Computed values

formula; symmetry; system; method; result; lab value
PS2; C2/m; -; MACE-MPA-0+D3(BJ) (machine-learned potential); lowest optical phonon at the zone centre (negative if imaginary) -168.3 cm⁻¹; -
Li3PdIr2; Cmmm, orthorhombic; lattice fixed to that of Ir2PdZn3; SevenNet-0 (machine-learned potential); lowest optical phonon at the zone centre (negative if imaginary) 37.67 cm⁻¹; -
Ir2Nb3Ti3; R32, rhombohedral; -; MACE-MPA-0 (machine-learned potential); lowest optical phonon at the zone centre (negative if imaginary) 71.73 cm⁻¹; -
ordered Al0.5Ga1.5NAs; P3m1, trigonal; -; PBEsol; lowest optical phonon at the zone centre (negative if imaginary) 46.71 cm⁻¹; -
magnesium aluminum oxide; Cmcm, orthorhombic; under uniaxial strain of +1.5% in the [100] direction; PBEsol; "lowest optical phonon at the zone centre (negative if imaginary) 105.8 cm⁻¹; mean electronic relative permittivity 3.349; long-wavelength refractive index (mean over directions) 1.830"; "unstrained MgAl2O4 (Fd-3m): electronic permittivity 2.95 (square of refractive index, labelled sodium D line); unstrained MgAl2O4 (spinel, Fd-3m): refractive index 1.72 (visible light)"
ZnAuY2Si2; P-6m2, hexagonal; -; SevenNet-0 (machine-learned potential); lowest optical phonon at the zone centre (negative if imaginary) 60.82 cm⁻¹; -
YAg2RbCl6; R-3, rhombohedral; -; LDA; lowest optical phonon at the zone centre (negative if imaginary) 27.71 cm⁻¹; -
BaSI; Immm; -; PET-MAD-S 1.6 (machine-learned potential); lowest optical phonon at the zone centre (negative if imaginary) 43.02 cm⁻¹; -
YAlO2S; P4mm; on the lattice of BiAlO2S; LDA; lowest optical phonon at the zone centre (negative if imaginary) 185.3 cm⁻¹; -
LaTiPd2Zn; I-4m2; -; PBEsol; lowest optical phonon at the zone centre (negative if imaginary) 81.80 cm⁻¹; -
mercury peroxide; Pa-3, cubic; under an applied pressure of 5 GPa; r2SCAN; lowest optical phonon at the zone centre (negative if imaginary) 31.22 cm⁻¹; -
Ga2CuAsS2; I-4m2, tetragonal; under uniaxial strain of +2% in the [100] direction; r2SCAN; lowest optical phonon at the zone centre (negative if imaginary) 72.12 cm⁻¹; -
Sn2Au2Ca; I4/mmm, tetragonal; -; PBEsol+D3(BJ); lowest optical phonon at the zone centre (negative if imaginary) -44.92 cm⁻¹; -
ordered TiNbSe0.5S0.5; Imma, orthorhombic; -; rVV10; lowest optical phonon at the zone centre (negative if imaginary) 67.14 cm⁻¹; -
TiTaGe; Fmmm, orthorhombic; -; HSE06; lowest optical phonon at the zone centre (negative if imaginary) 110.9 cm⁻¹; -
Pd5PtAs; P4/mmm, tetragonal; -; PBEsol; "lowest optical phonon at the zone centre (negative if imaginary) 90.80 cm⁻¹; resistivity from phonons at 300 K (in the basal plane) 9.911 μΩ cm; resistivity from phonons at 300 K (along c) 16.69 μΩ cm; electron-phonon coupling constant λ 0.212; electrons' mean free path at 300 K 11.09 nm"; -